r²SCAN+rVV10 gives the band of the bend of CH bonded to two C and two Mo (mixed with the C-C stretch of CH bonded to two C and two Mo; the 3rd highest in wavenumber of 7 such; 2 modes per cell) at the reacting site before the step C5H5* → C5H4* + H* (earlier: Cp is adsorbed alone) on adsorbate-free Mo(110) (1.1 nm² per periodic cell) (remark: such values missed their lab check in r2SCAN+rVV10) an intensity-weighted average harmonic wavenumber of 1231 cm-1 and a harmonic wavenumber ν̃ of the deuterated analogue (D instead of H) of 1071 cm-1.
HSE06 ΔSCF on r²SCAN+rVV10 geometries gives an N atom (in C2H6N; bonded to 2 C, and to Hf of the surface) of the adsorbed product of the step Ta(NMe2)5 → Ta(NMe2)4* + NMe2* on bare (1̄11) surface of monoclinic HfO₂ (surface concentration Γ = 0.76 nm⁻²) (remark: not checked against measurements; the product may have lower forms) a ΔBE(N 1s) referenced to N with 2 C neighbors and one Ta neighbor in gaseous Ta(NMe2)5, 5-atom average of -0.76 eV.
harmonic transition-state theory on RPBE//rev-vdW-DF2 predicts that the reaction Ni(CH2CHCH2)(Cp)* → Ni(Cp)* + CH2CHCH2* on Al-terminated NiAl(100) (remark: the saddle has no imaginary mode on a rigid slab; the barrier may be too low, as DFT didn't follow the whole path) has a log₁₀ of the forward rate constant kf (s⁻¹) at 200 °C of 10.7, a log₁₀ of the forward rate constant kf (s⁻¹) at 300 °C of 11.0, a log₁₀ of the forward rate constant kf (s⁻¹) at 400 °C of 11.2, a base-10 logarithm of the per-site reverse rate constant in s⁻¹ at 300 °C and unit coverages of -3.7 and a log10 of the probability of reaction per surface impingement from the gas at 300 °C of 0.0.
DFT (r2SCAN) gives GaN (P63mc) with Hf on 6.25% of the Ga sites (2.7×10²¹ cm⁻³) (periodic array of neutral dopants, at the undoped r2SCAN lattice, no spin-orbit coupling) (remark: the same calculation in HSE06 missed its lab check) a computed ΔEg on doping (host-like band edges) of 0.054 eV.
r²SCAN molecular dynamics gives the recoil ejection of SiCl from the surface of (0001) surface of α-quartz SiO₂, originally bare and siloxane-terminated, then dosed with 0.7 HCl per nm² (T = 0 K, supercell area 1.44 nm², outward normal recoil of the whole SiCl species, with its Si atom 1.94 Å deeper than the topmost atom and 3 Si–O bonds to the surface) (remark: not checked against measurements) an outward E_kin of SiCl after escape (estimate for 43.15 eV recoil) of 22.74 eV and an outward E_kin of SiCl after escape (estimate for 53.72 eV recoil) of 34.56 eV.
r²SCAN+rVV10//rev-vdW-DF2 gives WOF₄* on Si-terminated tetragonal WSi₂(112) with O* preadsorbed at 12.1 nm⁻² (slab cell with a surface area of 1.24 nm²) (remark: the same calculation in rev-vdW-DF2 missed its lab check on clean surfaces; the surface itself rearranges; an adsorbed state may be short-lived; it may split as it lands; may include a further rebuilding of the surface) an adsorption energy, with more negative values meaning stronger binding of -1.03 eV and a ΔE_ads relative to the clean surface (positive = weaker adsorption) of -0.40 eV.
r²SCAN molecular dynamics gives the recoil ejection of TiO from the surface of TiN(100), N→O substituted (8.4 nm⁻²), from the bare surface (single trajectory, E_recoil = 10.32 eV, TiO with its bridging ligands kicked collectively along the outward normal, 2 Ti–N + 2 Ti–O + 4 O–Ti bonds to the surface, Ti depth 0.36 Å below the top atom, cell area 0.71 nm², 0 K) a largest slab-atom displacement at the moment the ejected TiO comes clear of 0.25 angstrom.
PW6B95-D3(BJ)//ωB97X-D3(BJ) predicts that Ir(Me-amd)(CO)₂ + HCl → IrCl(CO)₂ + HMe-amd (gas phase) (HMe-amd: N,N'-dimethylacetamidine, Me-amd: N,N'-dimethylacetamidinate) (remark: the same calculation in ωB97M-V missed its lab check on transition metals' reaction enthalpies) has a ΔH of reaction at 298 K of 63.5 kJ/mol.
hybrid DFT (HSE06) predicts that an O vacancy near the interface of Hf₀.₅Zr₀.₅O₂ on SiO₂ on Si(001) (d = 0.9 Å into a-SiO₂ from the first SiO₂/Hf₀.₅Zr₀.₅O₂ interface (interface 2), site bonded to 1×Si + 1×Zr) (remark: one site in one model) has a net spin moment, q = +2 of 0.00 Bohr magnetons and a shortest distance between neighbouring atoms across the vacancy, Si-Zr, charge state +2 of 5.33 angstrom.
DFT (PBEsol) gives La/Ga co-doped BaTiO₃ perovskite (2 La replacing Ba and 2 Ga replacing Ti per 8 f.u.) (SG Cm, 1 SQS, stress = 0, pseudocubic a ≤ b ≤ c) (remark: not checked against measurements; includes local shifts around the defects) an average a-axis polar displacement of titanium atoms of 0.033 angstrom, an avg. Ti polar shift ∥ b of 0.060 angstrom and a mean polar off-centring of titanium along the c axis of 0.060 angstrom.
harmonic transition-state theory on r²SCAN+rVV10//rev-vdW-DF2 gives the reaction Si₃H₈* → SiH₃SiH₂SiH₂* + H* on Ni/Si-terminated NiSi(111) with 1.9 dmap (1-dimethylamino-2-propoxide) per nm² preadsorbed (1.54 nm² cell, dmap: 1-dimethylamino-2-propoxide) (remark: the same calculation in rev-vdW-DF2 missed its lab check on clean surfaces' barriers; the layer has a lower arrangement that the search missed; getting through the layer probably has a higher barrier; no saddle, as the path falls straight to the products) a log10 of the unblocked reaction probability per gas-surface encounter at 300 °C (no blocking by the layer) of -0.3.
transition-state theory with Eckart tunneling on PW6B95-D3(BJ)//ωB97X-D3(BJ) (ωB97X-V for some structures) predicts that the gas-phase ligand-exchange reaction RuCl₄ + Al(C₂H₅)₃ → Ru(C₂H₅)Cl₃ + Al(C₂H₅)₂Cl (remark: not checked against measurements; a ground state's spin is unsure; part of the path wasn't followed, so the barrier may be higher; overstated, as the saddle lies below the reactants) has a log₁₀[k∞(100 °C)/(cm³ molec⁻¹ s⁻¹)] of -10.2, a log₁₀[k∞(200 °C)/(cm³ molec⁻¹ s⁻¹)] of -11.2, a log₁₀[k∞(300 °C)/(cm³ molec⁻¹ s⁻¹)] of -11.8 and a log₁₀[k∞(400 °C)/(cm³ molec⁻¹ s⁻¹)] of -12.3.
DFT (PBEsol) predicts that Ni randomly substituted for Ti in titanium disilicide (Fddd, no. 70) (c = 2.9/100 per lattice site, or 9% relative to Ti sites only) has a density of states at the Fermi level of 0.37 states/(eV atom).
HISS gives a Ga_Ti center in rutile titania (P4₂/mnm, no. 136) (spin magnetic moments of 1 and 0 μB in charge states 0 and -1, respectively) (remark: depends on the cell's size; such values missed their lab check) an Eem for electron capture at q = 0 (vertical, if radiative) of 1.71 eV.
PBEsol on r²SCAN+rVV10 geometries gives a free-standing (1̄11) slab of monoclinic (P21/c) ZrO₂ with 6 cation layers (bare, Y_Zr and H_i co-doping, 1 and 1 per 44 Å² cell, dopants in the first cation layer at the surface) (remark: the same calculation in r2SCAN+rVV10 missed its lab check) an E_seg (vs. film center, negative = favorable) of -1.444 eV per Y.
r²SCAN+rVV10 gives the Nb(110) surface carrying 1.1 adsorbed fluorine atoms per nm², with no termination before adsorption (0.92 nm² slab cell) a number of broken back bonds per cell of 0.
RPBE//rev-vdW-DF2 gives the reaction SiH2I2* → SiH2I* + I* on Si-terminated tetragonal MoSi2(112) precovered with 2.4 (CH3)3CN per nm² (1.65 nm² cell) (remark: any barrier to entering the layer is left out) an apparent activation energy relative to the gas-phase reactant of 1.73 eV.
DFT (r2SCAN) predicts that a silicon vacancy with 4 added hydrogen atoms near the interface of HfO₂ on silicon(001) (interface 1 (HfO₂ on the upper Si(001) face), 3.1 Å into the Si) (remark: one site in one model; includes a wider rearrangement of the stack; its rebonding leaves an atom further out short of a bond; not checked against measurements) has a binding energy relative to 4 atomic H (positive if bound), Fermi level at the center of the Si bandgap of 11.68 eV.
DFT (r2SCAN) gives Th diffusion along the coincident-site Ir(111)/TaN(0001) heterointerface (N-terminated, WC-type TaN) (periodic interface cell with 16:13 surface cells, 13.9° between the lattices, TaN strain 2.7% × 2.7%) (remark: this method missed its lab check; an idealized interface) an energy of substitutional Th relative to the lowest-energy Th configuration there of 0.54 eV, a relative energy of the substitutional Th–vacancy pair on Ir sites, referenced to the most stable Th state there of 0.00 eV and an energy of the Th interstitial/interstitialcy relative to the lowest-energy Th configuration there of 1.13 eV.
DFT (r2SCAN) predicts that the complex of two silicon atoms replacing two ruthenium atoms in ruthenium metal (P6₃/mmc, no. 194) (separated by 4.69 Å, their lattice sites by 4.69 Å, 2 host atoms adjacent to both, 96-site supercell) has a relaxation volume change ΔV_rel on pairing of -0.1 Å^3, a greatest distance moved by a host atom of 0.02 angstrom, a lower of the 2 distinct Si Bader charges of 0.33 e, a Si QTAIM charge (higher of 2 unique values) of 0.34 e, a shortest silicon-ruthenium distance of 2.64 angstrom and a distance of the silicon atom from its nominal lattice position of 0.01 angstrom.
r²SCAN+rVV10 gives the band of the bend of SiH bonded to three Si (mixed with the bend of SiH bonded to Ge and two Si; 2 modes per cell) at the reacting site before the step H* + H* → H2(g) (at the two atoms of one dimer (Si-H and Si-H)) on otherwise clean Si0.75Ge0.25(001)-2×1 (2.4 nm² per periodic cell) (remark: not checked against measurements) an absolute IR intensity A per cell (E-field perpendicular to the surface) of 0.0 km/mol.
r²SCAN+rVV10 predicts that zinc blende GaN co-doped with 16.7% Sr and 16.7% Si on the cation sites (unstressed, disorder represented by a single Ga₃₂Sr₈Si₈N₄₈ quasirandom cell) has an effective CN of N of 3.2 and an average length of bonds to N of 1.906 angstrom.
LAK on r²SCAN geometries predicts that an O atom (bonded to 2 Ga and 1 Zn; 3.68 Å from the defect) at interstitial H (charge -1; as H on metal; nearest metals Zn at 1.6 Å, Ga at 1.9 Å, Ga at 2.9 Å, Ga at 2.9 Å and Ga at 3.0 Å) in amorphous oxide of Ga and Zn in the atomic ratio 2:1 (remark: such values missed their lab check; a learned potential made the glass; usually not the lowest form at this charge) has a ¹⁷O NMR quadrupolar coupling parameter C_Q of 4.58 MHz.
r²SCAN with a full core hole predicts that an O atom (neighbours Ga at 1.89 Å (which has 4 O), Zn at 1.99 Å (4 O), Zn at 2.00 Å (4 O), Zn at 2.11 Å (4 O)) in amorphous oxide of Ga and Zn in the atomic ratio 1:2 (quenched sample no. 6, free of defects, convolved with a 1 eV broadening function, energies calibrated on the observed peak of ZnO) (remark: not checked against measurements; a learned potential made the glass) has a cross section at the 1st of 3 maxima in the O K-edge NEXAFS spectrum of 0.98 Mb, a peak absorption cross section at the oxygen K edge (2nd peak out of 3) of 1.24 Mb and an oxygen K-edge X-ray absorption cross section at peak 3 of 3 of 0.42 Mb.
ωB97X-D3(BJ) gives the gas-phase abstraction Cu(P(CH3)3)(acac) + H → Cu(CH3C(O)CHC(CH2)O)(P(CH3)3) + H2 (acac: acetylacetonate) a net atomic charge of Cu in the first product by Hirshfeld partitioning of 0.28 e, a distance between the two newly bonded H atoms in the second product of 0.76 angstrom and a Mayer bond order of the new H-H bond in the second product of 1.00.
HSE06 (partly with r²SCAN force constants) + T-matrix and Boltzmann transport predicts that a Co_Zn center in indium gallium zinc oxide (R3m, no. 160) (ordered structure, neutral defect, 3 unpaired electrons, defect concentration 1 × 10²⁰ cm⁻³, directionally averaged) (remark: the same calculation in r2SCAN missed its lab check; leaves out scattering by the defect's spin or reorientation; the real, disordered material conducts heat much less well) has a lattice thermal conductivity (LTC) at T = 200 K of 42.8 W m-1 K-1, a lattice thermal conductivity (LTC) at T = 400 K of 17.1 W m-1 K-1 and a lattice thermal conductivity (LTC) at T = 600 K of 10.6 W m-1 K-1.
r²SCAN on r²SCAN+rVV10 geometries predicts that one H2 molecule in HfAl₂O₅ (amorphous) (lowest-energy site in one cell, centered 2.29 Å from the nearest atom of the pristine glass, shortest contact H–O 2.01 Å) (remark: not checked against measurements; a learned potential made the glass; for the intact gas, which may also react with the glass) has a solution energy E_sol (gas-phase reference, negative = bound) of 0.46 eV.
rev-vdW-DF2 gives the reaction CNH2* → NH2* + C* on Sc/Si-terminated ScSi(010) (axes c < a < b) a carbon-nitrogen distance in the activated complex (bond being broken) of 2.15 angstrom, a TS imaginary mode frequency with a frozen slab (absolute value) of 420 cm-1, a Bader charge on the adsorbate in the transition state (net) of -2.09 e and a zero-point vibrational energy correction to the forward reaction barrier of -0.11 eV.
DFT (PBEsol) predicts that (Y, W) co-doped rutile TiO₂ with 2 Y and 1 W on Ti sites in 16 formula units (minimum-energy configuration among those examined, no residual stress, sp. gr. P1, rutile parent-cell axes (a ≤ b)) (remark: the same calculation in r2SCAN+rVV10 missed its lab check; the rutile cell can't hold a distortion that may lower it; the cell is polar, so this may be a frozen ferroelectric's response; undoped rutile TiO2 comes out much too soft) has a soft-mode frequency along the a axis of 40 cm-1, an ω_soft (E ∥ b) of 61 cm-1, a soft-mode frequency along the c axis of 40 cm-1, a fraction of the a-axis ionic permittivity due to the soft mode of 0.15, a fraction of the b-axis ionic permittivity due to the soft mode of 0.11 and a soft-mode fraction of the ionic dielectric constant along c of 0.21.
hybrid DFT (HSE06) gives a Rh_Ga center in β-gallia (charge +1, spin 1/2, on the Ga site with 6 O at a mean 2.00 Å, about Cs symmetry, nucleus: Rh with 6 O at 1.93 to 2.03 Å, part of the defect and with the most spin) (remark: transition-metal guests' couplings missed their lab check; the orbital term is left out, and may be large) an isotropic ¹⁰³Rh hyperfine coupling a of 39.1 MHz and an anisotropic ¹⁰³Rh hyperfine constant b (A∥ = a + 2b) of 22.6 MHz.
LAK on r²SCAN geometries predicts that a Zn atom (neighbours O at 1.93, 1.98 and 2.00 Å; H at 1.70 Å; nearest metal Ga at 2.98 Å; 1.7 Å from the defect) at an O vacancy holding one H (charge -1; as H on metal; the missing O was bonded to 2 Ga and 1 Zn; nearest metals Ga at 1.3 Å, Ga at 1.7 Å, Zn at 2.1 Å, Ga at 3.0 Å and Ga at 3.5 Å) in amorphous 1:4:1 indium-gallium-zinc oxide (remark: such values missed their lab check; a learned potential made the glass; metals trap two of the electrons, and in HSE06 such forms are almost never as stable as charge +1) has a ⁶⁷Zn quadrupole coupling constant (C_Q) of -14.0 MHz and a quadrupolar asymmetry parameter ηQ of 0.71.
hybrid DFT (HSE06) predicts that the Si_B-V_B associate in h-boron nitride (at the measured lattice, charge -3, spin 1/2, about C1 symmetry, nucleus: Si with 3 N at 1.69 to 1.80 Å, part of the defect and with the most spin) has a ∫(ρ↑ − ρ↓) dV over the atom's Voronoi cell of 0.553 electrons, a site-projected net spin of s character (PAW sphere) of 0.080 electrons, a Np↑ − Np↓ in the atom's PAW sphere of 0.169 electrons and a d-orbital spin population in the atom's PAW sphere of 0.016 electrons.